Relaxed structures from a DFT study of these cases:
- (cyclopentadienyl)tris(dimethylamido)zirconium adsorbed on a full inhibitor layer of (dimethylamino)trimethylsilane (bound by SiMe3(NMe2) → SiC5H14N* + ½ H2; 2.0 per nm²) on bare W(110)
- the reaction ZrCp(NMe2)3 → C11H22N3Zr* + H* (by C-H scission; ZrCp(NMe2)3 = (cyclopentadienyl)tris(dimethylamido)zirconium) at a full inhibitor layer of (dimethylamino)trimethylsilane (bound by SiMe3(NMe2) → SiC5H14N* + ½ H2; 2.0 per nm²) on bare W(110)
- the reaction ZrCp(NMe2)3 → Zr(C5H5)(NMe2)2* + NMe2* (ZrCp(NMe2)3 = (cyclopentadienyl)tris(dimethylamido)zirconium) at a full inhibitor layer of (dimethylamino)trimethylsilane (bound by SiMe3(NMe2) → SiC5H14N* + ½ H2; 2.0 per nm²) on bare W(110)
- the reaction [C5H14NSi]* + ZrCp(NMe2)3 → NMe2* + [C5H14NSi]Zr(C5H5)(NMe2)2* (ZrCp(NMe2)3 = (cyclopentadienyl)tris(dimethylamido)zirconium) at a full inhibitor layer of (dimethylamino)trimethylsilane (bound by SiMe3(NMe2) → SiC5H14N* + ½ H2; 2.0 per nm²) on bare W(110)
- (cyclopentadienyl)tris(dimethylamido)zirconium adsorbed on a full inhibitor layer of (dimethylamino)trimethylsilane (bound by SiMe3(NMe2) → SiC5H14N* + ½ H2; 2.0 per nm²), less one molecule per cell, on bare W(110)
- the reaction ZrCp(NMe2)3 → C11H22N3Zr* + H* (by C-H scission; ZrCp(NMe2)3 = (cyclopentadienyl)tris(dimethylamido)zirconium) at a full inhibitor layer of (dimethylamino)trimethylsilane (bound by SiMe3(NMe2) → SiC5H14N* + ½ H2; 2.0 per nm²), less one molecule per cell, on bare W(110)

They can include metastable forms and reference structures, such as a clean host or a free molecule. Learned potentials proposed many of the starting structures, and made any amorphous part.

A slab (C26H65N6Si3W84Zr), relaxed in r2SCAN+rVV10 with the first 42 atoms held:
185
Lattice="12.9382 0 0 -5.9863 11.47 0 0 0 30" pbc="T T F"
W 3.862 0.273 6
W 11.586 0.819 6
W 6.373 1.365 6
W 1.159 1.912 6
W 8.883 2.458 6
W 3.669 3.004 6
W -1.545 3.55 6
W 6.179 4.096 6
W 0.965 4.643 6
W 8.69 5.189 6
W 3.476 5.735 6
W -1.738 6.281 6
W 5.986 6.827 6
W 0.772 7.374 6
W 8.497 7.92 6
W 3.283 8.466 6
W -1.931 9.012 6
W 5.793 9.558 6
W 0.579 10.104 6
W -4.635 10.651 6
W 3.09 11.197 6
W 0 0 8.235
W 7.724 0.546 8.235
W 2.51 1.092 8.235
W 10.235 1.639 8.235
W 5.021 2.185 8.235
W -0.193 2.731 8.235
W 7.531 3.277 8.235
W 2.317 3.823 8.235
W 10.042 4.37 8.235
W 4.828 4.916 8.235
W -0.386 5.462 8.235
W 7.338 6.008 8.235
W 2.124 6.554 8.235
W -3.09 7.101 8.235
W 4.635 7.647 8.235
W -0.579 8.193 8.235
W 7.145 8.739 8.235
W 1.931 9.285 8.235
W -3.283 9.832 8.235
W 4.441 10.378 8.235
W -0.772 10.924 8.235
W 5.805 9.548 10.442
W 3.869 0.27 10.472
W 11.588 0.825 10.47
W 6.368 1.38 10.462
W 1.166 1.918 10.479
W 8.884 2.459 10.486
W 3.665 2.988 10.476
W -1.546 3.55 10.461
W 6.183 4.114 10.475
W 0.957 4.636 10.477
W 8.682 5.184 10.489
W 3.471 5.722 10.466
W -1.744 6.265 10.48
W 5.979 6.829 10.471
W 0.776 7.386 10.477
W 8.489 7.906 10.475
W 3.281 8.47 10.477
W -1.933 9.015 10.466
W 0.583 10.11 10.485
W -4.623 10.669 10.476
W 3.073 11.186 10.47
W 0.028 0.028 12.615
W 10.278 1.653 12.611
W 5.065 2.177 12.606
W 4.786 4.918 12.61
W -0.413 5.481 12.625
W 2.116 6.567 12.621
W -3.113 7.087 12.622
W 4.597 7.667 12.603
W -0.592 8.189 12.625
W 7.135 8.765 12.599
W -3.272 9.809 12.615
W 4.434 10.355 12.604
W -0.736 10.913 12.612
W 7.768 0.511 12.663
W 2.535 1.075 12.747
W -0.18 2.71 12.689
W 7.553 3.26 12.663
W 2.284 3.86 12.656
W 9.992 4.382 12.726
W 7.308 6.057 12.747
W 1.89 9.23 12.81
C 9.406 0.277 14.298
H 4.211 10.899 14.493
C 0.774 3.432 14.592
C 8.938 3.762 14.646
H 7.895 3.286 14.704
H 1.813 3.905 14.688
H 9.971 1.131 14.759
H 6.504 11.339 15.038
N 2.579 1.178 15.127
H 4.621 1.734 15.108
H 0.182 4.205 15.11
H 9.528 3.005 15.179
H 5.112 5.884 15.19
N 7.214 6.086 15.156
N 1.981 9.332 15.181
H -2.646 7.153 15.268
H 8.031 8.038 15.319
H -4.012 10.625 15.334
H 5.99 4.357 15.369
H 2.839 7.42 15.383
H 6.262 7.963 15.351
H 4.013 8.74 15.396
H -0.129 9.482 15.429
H -2.267 10.892 15.414
H 5.912 0.27 15.451
H 3.521 3.066 15.453
H 0.521 7.846 15.493
C 3.699 2.007 15.636
Si 2.308 11.063 15.648
Si 1.009 1.917 15.67
C 5.991 5.411 15.653
C 7.179 7.468 15.691
C 3.023 8.437 15.744
C -3.238 11.296 15.713
Si 8.692 5.221 15.762
C 0.704 8.882 15.795
C -0.281 0.577 15.864
C 6.728 0.465 16.141
H 11.698 1.063 16.061
H 6.899 1.545 16.135
C -2.847 6.425 16.062
H -1.923 5.849 16.185
H 3.852 1.837 16.71
H 5.908 5.499 16.744
H 7.189 7.464 16.791
H 2.994 8.453 16.841
H -3.286 11.335 16.811
H 6.925 11.453 16.75
H 0.767 8.937 16.89
H -3.036 6.974 16.991
H 3.227 6.006 17.118
H 4.344 10.68 17.08
H 6.435 0.164 17.153
H 0.578 6.305 17.236
C 3.332 11.062 17.224
C 1.24 2.453 17.457
H 7.563 3.772 17.495
C 8.31 4.569 17.493
H 9.401 0.624 17.581
H 1.955 3.264 17.586
H 0.279 2.81 17.84
H 9.233 4.152 17.91
C 2.602 5.746 17.959
C 1.201 5.894 18.017
H 4.84 7.19 17.973
H 5.385 8.868 18.032
H 2.859 10.474 18.016
H 1.545 1.617 18.094
H 7.974 5.351 18.181
H -1.067 9.234 18.205
H -0.974 7.508 18.584
C 5.101 8.001 18.65
C -0.833 8.506 18.999
C 3.037 5.172 19.179
H 6.006 7.701 19.206
H 0.539 10.777 19.188
C 0.763 5.408 19.272
H 4.06 4.944 19.444
N 4.012 8.316 19.545
N 0.51 8.679 19.504
H -0.257 5.392 19.628
H -1.581 8.655 19.793
H 4.582 10.34 19.847
Zr 2.138 7.446 19.867
C 1.897 4.953 19.988
C 0.695 10.035 19.985
C 4.408 9.413 20.415
H 1.707 10.188 20.374
H -0.006 10.276 20.799
H 5.343 9.176 20.946
H 1.892 4.53 20.981
H 3.647 9.612 21.173
N 2.079 7.493 21.93
H 4.08 6.864 22.03
H 0.074 8.036 22.19
C 3.205 6.974 22.677
C 0.911 7.64 22.768
H 2.989 5.991 23.127
H 0.596 6.681 23.21
H 3.484 7.65 23.5
H 1.105 8.327 23.606

A slab (C26H65N6Si3W84Zr), relaxed in r2SCAN+rVV10 with the first 42 atoms held:
185
Lattice="12.9382 0 0 -5.9863 11.47 0 0 0 30" pbc="T T F"
W 3.862 0.273 6
W 11.586 0.819 6
W 6.373 1.365 6
W 1.159 1.912 6
W 8.883 2.458 6
W 3.669 3.004 6
W -1.545 3.55 6
W 6.179 4.096 6
W 0.965 4.643 6
W 8.69 5.189 6
W 3.476 5.735 6
W -1.738 6.281 6
W 5.986 6.827 6
W 0.772 7.374 6
W 8.497 7.92 6
W 3.283 8.466 6
W -1.931 9.012 6
W 5.793 9.558 6
W 0.579 10.104 6
W -4.635 10.651 6
W 3.09 11.197 6
W 0 0 8.235
W 7.724 0.546 8.235
W 2.51 1.092 8.235
W 10.235 1.639 8.235
W 5.021 2.185 8.235
W -0.193 2.731 8.235
W 7.531 3.277 8.235
W 2.317 3.823 8.235
W 10.042 4.37 8.235
W 4.828 4.916 8.235
W -0.386 5.462 8.235
W 7.338 6.008 8.235
W 2.124 6.554 8.235
W -3.09 7.101 8.235
W 4.635 7.647 8.235
W -0.579 8.193 8.235
W 7.145 8.739 8.235
W 1.931 9.285 8.235
W -3.283 9.832 8.235
W 4.441 10.378 8.235
W -0.772 10.924 8.235
W 5.805 9.548 10.442
W 3.869 0.27 10.473
W 11.587 0.825 10.47
W 6.368 1.379 10.462
W 1.166 1.918 10.479
W 8.884 2.46 10.485
W 3.665 2.987 10.476
W -1.545 3.551 10.462
W 6.184 4.114 10.475
W 0.957 4.637 10.476
W 8.683 5.184 10.49
W 3.471 5.722 10.465
W -1.744 6.265 10.48
W 5.98 6.829 10.472
W 0.776 7.386 10.478
W 8.489 7.906 10.475
W 3.281 8.47 10.477
W -1.932 9.015 10.467
W 0.583 10.11 10.486
W -4.623 10.669 10.476
W 3.073 11.186 10.47
W 0.027 0.029 12.613
W 10.276 1.653 12.611
W 5.063 2.177 12.605
W 4.786 4.918 12.609
W -0.411 5.479 12.628
W 2.119 6.569 12.62
W -3.112 7.087 12.623
W 4.598 7.666 12.603
W -0.591 8.189 12.625
W 7.136 8.766 12.6
W -3.272 9.811 12.616
W 4.435 10.356 12.604
W -0.737 10.913 12.614
W 7.767 0.51 12.662
W -0.181 2.71 12.687
W 7.553 3.259 12.663
W 2.286 3.861 12.652
W 9.991 4.382 12.727
W 7.308 6.057 12.748
W 2.53 1.077 12.752
W 1.892 9.228 12.812
C 9.402 0.279 14.298
H 4.208 10.904 14.494
C 0.771 3.462 14.581
C 8.938 3.763 14.647
H 7.896 3.286 14.706
H 1.815 3.927 14.676
H 9.963 1.133 14.762
N 2.566 1.198 15.135
H 4.614 1.723 15.116
H 0.187 4.244 15.096
H 6.489 11.386 15.083
H 9.529 3.007 15.181
H 5.108 5.873 15.188
N 7.21 6.085 15.157
N 1.995 9.326 15.181
H -2.672 7.175 15.27
H 8.02 8.041 15.319
H 5.887 0.22 15.444
H 3.533 3.075 15.443
H 5.994 4.35 15.374
H 2.892 7.431 15.377
H 6.251 7.957 15.355
H 4.039 8.775 15.393
H -0.119 9.43 15.428
H -4.053 10.654 15.357
H -2.306 10.897 15.43
H 0.569 7.811 15.509
C 3.696 2.016 15.638
Si 2.298 11.061 15.643
Si 1.003 1.958 15.677
C 5.989 5.406 15.653
C 7.171 7.466 15.693
C 3.055 8.451 15.741
C -3.27 11.317 15.729
Si 8.691 5.223 15.761
C 0.728 8.854 15.8
C -0.299 0.634 15.898
C 6.703 0.44 16.128
H 11.684 1.134 16.077
H 6.851 1.523 16.106
H -1.918 5.862 16.148
C -2.85 6.432 16.055
H 3.844 1.855 16.714
H 5.903 5.496 16.744
H 12.884 0.059 16.799
H 7.183 7.462 16.793
H 3.026 8.464 16.838
H -3.313 11.365 16.827
H 0.79 8.922 16.896
H -3.025 6.964 16.997
H 6.419 0.147 17.144
H 4.339 10.729 17.079
H 3.141 6.058 17.161
C 3.316 11.078 17.223
H 0.497 6.37 17.348
C 1.251 2.524 17.452
H 7.57 3.769 17.495
C 8.312 4.571 17.494
H 9.352 0.64 17.588
H 1.968 3.336 17.561
H 0.295 2.891 17.837
H 9.238 4.16 17.911
C 2.537 5.804 18.018
H 4.82 7.176 18.012
H 5.358 8.857 18.006
H 2.859 10.471 18.011
H 1.561 1.7 18.103
C 1.139 5.958 18.113
H 7.971 5.352 18.18
H -1.025 9.341 18.229
H -0.99 7.628 18.676
C 5.092 8.009 18.657
C -0.812 8.636 19.05
C 3 5.233 19.229
H 6.01 7.731 19.201
H 0.619 10.874 19.196
C 0.731 5.481 19.381
H 4.029 5 19.468
N 0.537 8.781 19.545
N 4.023 8.348 19.569
H -0.279 5.474 19.765
H -1.551 8.841 19.84
H 4.605 10.376 19.825
Zr 2.137 7.517 19.924
C 0.761 10.141 20.003
C 1.881 5.024 20.07
C 4.446 9.457 20.41
H 1.778 10.273 20.384
H 0.07 10.411 20.816
H 5.396 9.225 20.916
H 1.901 4.605 21.065
H 3.709 9.668 21.188
N 2.092 7.613 21.985
H 4.062 6.89 22.082
H 0.118 8.257 22.253
C 3.208 7.081 22.738
C 0.949 7.857 22.835
H 2.954 6.136 23.246
H 0.603 6.938 23.335
H 3.539 7.786 23.515
H 1.19 8.579 23.63

A slab (C26H65N6Si3W84Zr), relaxed in r2SCAN+rVV10 with the first 42 atoms held:
185
Lattice="12.9382 0 0 -5.9863 11.47 0 0 0 30" pbc="T T F"
W 3.862 0.273 6
W 11.586 0.819 6
W 6.373 1.365 6
W 1.159 1.912 6
W 8.883 2.458 6
W 3.669 3.004 6
W -1.545 3.55 6
W 6.179 4.096 6
W 0.965 4.643 6
W 8.69 5.189 6
W 3.476 5.735 6
W -1.738 6.281 6
W 5.986 6.827 6
W 0.772 7.374 6
W 8.497 7.92 6
W 3.283 8.466 6
W -1.931 9.012 6
W 5.793 9.558 6
W 0.579 10.104 6
W -4.635 10.651 6
W 3.09 11.197 6
W 0 0 8.235
W 7.724 0.546 8.235
W 2.51 1.092 8.235
W 10.235 1.639 8.235
W 5.021 2.185 8.235
W -0.193 2.731 8.235
W 7.531 3.277 8.235
W 2.317 3.823 8.235
W 10.042 4.37 8.235
W 4.828 4.916 8.235
W -0.386 5.462 8.235
W 7.338 6.008 8.235
W 2.124 6.554 8.235
W -3.09 7.101 8.235
W 4.635 7.647 8.235
W -0.579 8.193 8.235
W 7.145 8.739 8.235
W 1.931 9.285 8.235
W -3.283 9.832 8.235
W 4.441 10.378 8.235
W -0.772 10.924 8.235
W 5.8 9.545 10.442
W 3.87 0.274 10.472
W 11.592 0.823 10.475
W 6.375 1.385 10.461
W 1.166 1.918 10.475
W 8.891 2.466 10.491
W 3.664 2.99 10.484
W -1.539 3.557 10.466
W 6.184 4.11 10.478
W 0.962 4.638 10.486
W 8.684 5.184 10.487
W 3.468 5.721 10.471
W -1.758 6.263 10.468
W 5.973 6.824 10.468
W 0.776 7.382 10.484
W 8.482 7.903 10.472
W 3.275 8.463 10.484
W -1.937 9.013 10.457
W 0.591 10.114 10.478
W -4.628 10.665 10.472
W 3.08 11.193 10.473
W 0.022 0.005 12.61
W 10.294 1.658 12.617
W 5.091 2.176 12.61
W 4.777 4.909 12.617
W -0.424 5.471 12.635
W -3.121 7.083 12.628
W 4.562 7.658 12.603
W -0.602 8.226 12.593
W 7.113 8.768 12.593
W -3.284 9.805 12.597
W 4.428 10.342 12.618
W -0.721 10.921 12.586
W 7.786 0.528 12.675
W -0.18 2.711 12.687
W 7.568 3.267 12.679
W 2.321 3.778 12.678
W 10.008 4.386 12.743
W 7.277 6.057 12.718
W 2.068 6.547 12.673
W 2.55 1.034 12.753
W 1.869 9.257 12.799
H 0.812 6.004 13.987
C 9.476 0.279 14.298
H 4.321 10.914 14.467
C 1.125 3.122 14.627
H 10.056 1.157 14.719
H 0.037 3.431 14.695
C 8.948 3.907 14.698
H 7.903 3.445 14.751
H -3.031 7.596 14.893
H 4.845 0.935 15.019
H 1.605 4.044 15.008
N 2.753 0.742 15.107
H 5.039 5.712 15.149
N 7.107 6.147 15.101
H 7.666 8.196 15.144
H -2.393 10.274 15.1
H 6.636 11.295 15.127
N 1.786 9.467 15.222
H -4.162 10.316 15.24
H 9.521 3.165 15.269
H 5.925 7.887 15.265
H -0.053 8.426 15.346
H -0.2 10.193 15.327
H 3.998 2.435 15.417
H 6.086 4.303 15.415
H 2.081 7.398 15.448
H 3.561 8.349 15.543
C 4.006 1.355 15.592
C 5.969 5.365 15.632
C 6.912 7.532 15.579
C -3.24 10.808 15.555
H 6.691 1.344 15.689
Si 1.347 1.667 15.742
Si 8.68 5.465 15.682
C -3.033 6.881 15.742
C 0.392 9.361 15.707
Si 2.493 11.077 15.718
H -2.013 6.511 15.839
C 2.511 8.328 15.833
C -0.126 0.537 15.945
H 11.911 1.15 16.033
H -1.381 4.08 16.078
C 7.272 0.828 16.451
H -0.159 5.408 16.533
H -3.263 7.491 16.625
H -3.141 10.735 16.65
H 4.165 1.153 16.659
H 5.866 5.513 16.716
H 6.975 7.59 16.677
C -0.756 4.553 16.832
H 3.274 4.68 16.833
H 0.359 9.357 16.807
H 2.415 8.342 16.925
H 4.519 10.082 16.852
H 6.931 11.421 16.866
H 7.881 1.578 16.969
H 1.884 5.745 17.07
C 3.684 10.725 17.137
H 6.604 0.379 17.189
H 3.511 6.349 17.38
H 10.09 0.208 17.473
C 1.816 2.08 17.523
C 8.435 5.045 17.513
C 2.862 5.468 17.484
H 2.639 2.786 17.62
H 10.519 2.938 17.601
H 7.857 4.131 17.672
H 9.411 4.916 17.986
H 7.933 5.859 18.047
H 3.178 10.27 17.994
H 2.096 1.165 18.056
H 0.957 2.503 18.05
N -0.77 4.162 18.098
H -1.08 2.088 18.385
C 11.291 3.023 18.372
H -1.278 8.262 18.406
H 4.487 3.842 18.806
H -1.798 6.628 18.835
H 1.014 8.95 18.844
N 2.754 5.046 18.868
N 0.246 7.003 19.147
C -1.134 7.444 19.129
H 10.801 3.14 19.338
H 4.761 5.513 19.308
C 4.049 4.675 19.38
Zr 0.774 5.022 19.436
H 2.173 7.766 19.48
C 1.13 8.088 19.519
H -1.463 7.822 20.112
H 3.99 4.372 20.424
H 0.924 8.457 20.538
H -0.222 2.243 20.726
C 0.158 3.187 21.085
H 2.348 2.825 21.167
C 1.513 3.489 21.335
H -1.685 4.434 21.315
C -0.613 4.338 21.403
C 1.587 4.823 21.804
C 0.273 5.346 21.854
H 2.488 5.359 22.061
H -0.004 6.342 22.164

A slab (C26H65N6Si3W84Zr), relaxed in r2SCAN+rVV10 with the first 42 atoms held:
185
Lattice="12.9382 0 0 -5.9863 11.47 0 0 0 30" pbc="T T F"
W 3.862 0.273 6
W 11.586 0.819 6
W 6.373 1.365 6
W 1.159 1.912 6
W 8.883 2.458 6
W 3.669 3.004 6
W -1.545 3.55 6
W 6.179 4.096 6
W 0.965 4.643 6
W 8.69 5.189 6
W 3.476 5.735 6
W -1.738 6.281 6
W 5.986 6.827 6
W 0.772 7.374 6
W 8.497 7.92 6
W 3.283 8.466 6
W -1.931 9.012 6
W 5.793 9.558 6
W 0.579 10.104 6
W -4.635 10.651 6
W 3.09 11.197 6
W 0 0 8.235
W 7.724 0.546 8.235
W 2.51 1.092 8.235
W 10.235 1.639 8.235
W 5.021 2.185 8.235
W -0.193 2.731 8.235
W 7.531 3.277 8.235
W 2.317 3.823 8.235
W 10.042 4.37 8.235
W 4.828 4.916 8.235
W -0.386 5.462 8.235
W 7.338 6.008 8.235
W 2.124 6.554 8.235
W -3.09 7.101 8.235
W 4.635 7.647 8.235
W -0.579 8.193 8.235
W 7.145 8.739 8.235
W 1.931 9.285 8.235
W -3.283 9.832 8.235
W 4.441 10.378 8.235
W -0.772 10.924 8.235
W 5.807 9.548 10.447
W 3.868 0.269 10.478
W 11.584 0.822 10.466
W 6.367 1.378 10.467
W 1.169 1.916 10.475
W 8.881 2.458 10.484
W 3.67 2.985 10.466
W -1.541 3.553 10.465
W 6.182 4.116 10.472
W 0.955 4.64 10.473
W 8.682 5.183 10.485
W 3.473 5.728 10.461
W -1.745 6.265 10.481
W 5.984 6.832 10.469
W 0.774 7.385 10.484
W 8.492 7.906 10.478
W 3.282 8.472 10.476
W -1.93 9.016 10.471
W 0.583 10.111 10.488
W -4.619 10.669 10.479
W 3.072 11.187 10.473
W 0.03 0.03 12.607
W 10.269 1.653 12.612
W 5.058 2.181 12.602
W 2.299 3.86 12.615
W 4.785 4.93 12.603
W 2.143 6.596 12.627
W -3.11 7.075 12.619
W 4.602 7.677 12.605
W -0.583 8.2 12.634
W 7.135 8.773 12.608
W -3.268 9.822 12.617
W 4.444 10.363 12.617
W -0.741 10.917 12.629
W 7.765 0.509 12.672
W -0.193 2.706 12.662
W 7.545 3.263 12.657
W 9.988 4.377 12.725
W -0.415 5.437 12.668
W 7.301 6.06 12.743
W 2.507 1.09 12.777
W 1.91 9.258 12.812
H 0.428 6.751 13.736
C 9.412 0.287 14.307
C 0.718 3.685 14.451
H 4.223 10.916 14.506
C 8.915 3.759 14.63
H 1.781 4.136 14.551
H 7.864 3.305 14.692
H 9.973 1.138 14.775
H 0.158 4.511 14.942
N 7.223 6.111 15.141
N 2.462 1.371 15.169
H 4.55 1.687 15.162
H 9.487 2.995 15.174
H 5.118 5.922 15.173
H -2.654 7.148 15.15
N 1.995 9.326 15.215
H 12.321 0.315 15.343
H 6.301 8.004 15.312
H 8.072 8.052 15.309
H 3.603 3.161 15.367
H 5.989 4.394 15.394
H 2.861 7.413 15.42
H 4.028 8.738 15.42
H -0.127 9.414 15.398
H 5.882 0.202 15.533
H -4.318 10.895 15.489
C 3.66 2.108 15.643
C 5.993 5.456 15.65
H 0.581 7.815 15.642
H -2.557 11.004 15.553
Si 0.957 2.278 15.679
Si 8.698 5.232 15.737
C 7.205 7.497 15.669
Si 2.312 11.065 15.659
C 2.5 0.04 15.831
C 3.042 8.432 15.775
C 0.718 8.881 15.835
H 6.876 1.549 16.049
H -1.89 5.848 16.036
C -2.819 6.421 15.958
C -0.411 1.079 16.098
C 6.732 0.471 16.156
H 11.609 1.657 16.24
H 3.774 2.012 16.731
H 5.906 5.574 16.737
H 7.197 7.5 16.769
H 2.467 0.145 16.925
H -2.948 6.989 16.883
H 3.02 8.444 16.872
H 0.735 9.036 16.921
H -0.18 0.587 17.049
H 4.352 10.67 17.101
H 6.502 0.252 17.204
C 3.354 11.096 17.226
C 1.317 3.114 17.33
H 2.058 3.913 17.258
H 9.464 0.672 17.526
H 7.529 3.84 17.474
C 8.33 4.583 17.466
H 0.386 3.57 17.687
H -1.37 10.136 17.701
H 9.235 4.096 17.841
H -3.442 8.916 17.792
H 1.647 2.409 18.1
H 2.86 10.582 18.056
H 8.076 5.37 18.182
H -2.205 5.942 18.666
H 0.853 7.393 18.783
C -1.274 9.998 18.79
C -3.288 8.762 18.874
H 2 8.72 19.031
H -0.213 10.018 19.045
H -3.762 7.815 19.149
N -1.884 8.756 19.214
H -1.75 10.878 19.261
H -3.836 9.575 19.383
C 1.555 7.829 19.502
C -1.992 5.489 19.63
H 2.365 7.097 19.65
H 10.235 4.75 20.005
N -0.713 5.512 20.096
H 0.08 3.58 20.194
Zr -1.078 7.544 20.739
N 0.895 8.169 20.747
C -0.255 4.382 20.865
H 2.276 9.677 21.265
H -1.05 3.959 21.499
H 0.586 4.667 21.499
C 1.832 8.755 21.672
H 2.668 8.073 21.892
H -3.272 9.471 21.931
H 9.025 6.861 21.959
C -3.003 7.297 22.34
C -2.667 8.671 22.331
H 1.348 9.008 22.614
C -1.927 6.589 22.938
C -1.382 8.808 22.907
H -0.842 9.735 23.028
H -1.882 5.522 23.093
C -0.932 7.522 23.292
H 0.018 7.292 23.751

A slab (C15H42N3Si3W84), relaxed in r2SCAN+rVV10 with the first 42 atoms held:
147
Lattice="12.9382 0 0 -5.9863 11.47 0 0 0 25" pbc="T T F"
W 3.862 0.273 6
W 11.586 0.819 6
W 6.373 1.365 6
W 1.159 1.912 6
W 8.883 2.458 6
W 3.669 3.004 6
W -1.545 3.55 6
W 6.179 4.096 6
W 0.965 4.643 6
W 8.69 5.189 6
W 3.476 5.735 6
W -1.738 6.281 6
W 5.986 6.827 6
W 0.772 7.374 6
W 8.497 7.92 6
W 3.283 8.466 6
W -1.931 9.012 6
W 5.793 9.558 6
W 0.579 10.104 6
W -4.635 10.651 6
W 3.09 11.197 6
W 0 0 8.235
W 7.724 0.546 8.235
W 2.51 1.092 8.235
W 10.235 1.639 8.235
W 5.021 2.185 8.235
W -0.193 2.731 8.235
W 7.531 3.277 8.235
W 2.317 3.823 8.235
W 10.042 4.37 8.235
W 4.828 4.916 8.235
W -0.386 5.462 8.235
W 7.338 6.008 8.235
W 2.124 6.554 8.235
W -3.09 7.101 8.235
W 4.635 7.647 8.235
W -0.579 8.193 8.235
W 7.145 8.739 8.235
W 1.931 9.285 8.235
W -3.283 9.832 8.235
W 4.441 10.378 8.235
W -0.772 10.924 8.235
W 5.805 9.547 10.444
W 3.865 0.269 10.477
W 11.582 0.821 10.466
W 6.366 1.377 10.466
W 1.168 1.917 10.476
W 8.882 2.459 10.488
W 3.672 2.984 10.465
W -1.54 3.555 10.468
W 6.186 4.115 10.472
W 0.956 4.643 10.469
W 8.686 5.183 10.49
W 3.475 5.727 10.459
W -1.744 6.269 10.481
W 5.985 6.831 10.469
W 0.773 7.386 10.483
W 8.49 7.907 10.477
W 3.281 8.472 10.477
W -1.932 9.017 10.469
W 0.582 10.11 10.489
W -4.623 10.669 10.478
W 3.07 11.184 10.472
W 0.024 0.029 12.608
W 10.264 1.646 12.613
W 5.055 2.176 12.598
W 2.305 3.868 12.609
W 4.793 4.925 12.604
W 2.135 6.589 12.614
W -3.103 7.083 12.62
W 4.602 7.67 12.603
W -0.587 8.182 12.625
W 7.134 8.771 12.606
W -3.275 9.825 12.619
W 4.44 10.357 12.616
W -0.752 10.918 12.628
W 7.76 0.504 12.669
W -0.197 2.705 12.659
W 7.55 3.259 12.663
W 9.987 4.377 12.733
W -0.398 5.453 12.66
W 7.309 6.06 12.742
W 2.498 1.098 12.777
W 1.892 9.231 12.818
C 9.394 0.266 14.311
C 0.708 3.734 14.424
H 1.782 4.164 14.532
H 4.213 10.898 14.505
C 8.93 3.77 14.648
H 7.884 3.301 14.704
H 9.946 1.12 14.781
H 0.158 4.574 14.911
N 7.202 6.094 15.147
N 2.439 1.401 15.168
H 4.531 1.683 15.181
H 9.511 3.011 15.187
H 5.102 5.863 15.153
H -2.69 7.193 15.239
N 1.972 9.295 15.21
H 3.606 3.175 15.349
H 6.243 7.969 15.305
H 8.011 8.051 15.32
H 12.294 0.364 15.366
H 6.001 4.353 15.386
H 2.823 7.375 15.407
H 3.999 8.692 15.417
H -0.146 9.417 15.409
H 5.881 0.202 15.507
H 0.531 7.794 15.545
H -4.364 10.935 15.491
C 3.643 2.126 15.645
C 5.981 5.414 15.64
H -2.603 11.027 15.568
Si 0.937 2.326 15.655
C 7.152 7.479 15.672
Si 2.299 11.032 15.659
C 2.458 0.074 15.837
Si 8.685 5.239 15.755
C 3.011 8.391 15.768
C 0.689 8.843 15.811
C -2.864 6.457 16.033
C -0.445 1.151 16.098
H 6.874 1.511 16.113
H -1.927 5.9 16.137
C 6.717 0.43 16.165
H 11.577 1.74 16.202
H 3.743 2.047 16.735
H 5.876 5.532 16.727
H 7.132 7.483 16.772
H 2.416 0.187 16.93
H 2.988 8.398 16.865
H 0.716 8.936 16.906
H -3.044 7.002 16.966
H -0.235 0.692 17.07
H 4.345 10.631 17.083
H 6.457 0.164 17.195
H 2.049 3.971 17.212
C 3.344 11.044 17.225
C 1.311 3.172 17.3
H 9.447 0.616 17.543
H 7.57 3.791 17.495
C 8.313 4.592 17.489
H 0.382 3.622 17.663
H 9.238 4.181 17.906
H 2.862 10.509 18.048
H 1.652 2.475 18.071
H 7.975 5.374 18.175
